[r2SCAN on r2SCAN+rVV10 geometries] clean (001)-oriented monoclinic HfO2 surface, O atom (in OH; bonded to H, and to 2 Hf of the surface) of reacted H2O (split into OH (on Hf) and H (on O)), coverage 0.95 × 10¹⁴ cm⁻² (remark: the surface is metastable, as it has a lower form; other products may be lower): Bader charge on O in the ground state = -1.29 e, Q_Bader of O (final state, incl. core-hole charge) = -0.97 e, increase in the adsorbate's Bader electron population with the core hole (an overestimate of the charge transfer) = 0.30
[r2SCAN] α-quartz SiO2, S_{O}-v_{Si} pair, charge state 0: average Bader charge of 2 O atoms 3.8 Å from the defect center = -1.62 e
[r2SCAN on r2SCAN+rVV10 geometries] OH-terminated amorphous Al2O3 (7.2 OH nm⁻²), surface O atom (bonded to H and Al, and to Si of the adsorbate; donating an H bond to I; 0.3 Å below the adsorbate-free surface's top heavy atom) beside reacted SiI4 (split into I3Si (on O) and I (with no bond to the surface)), coverage 0.90 × 10¹⁴ cm⁻² (remark: one small patch, and a learned potential made the glass; the surface is metastable, as it has a lower form; other products may be lower): Bader charge on O in the ground state = -1.57 e, Q_Bader of O (final state, incl. core-hole charge) = -0.96 e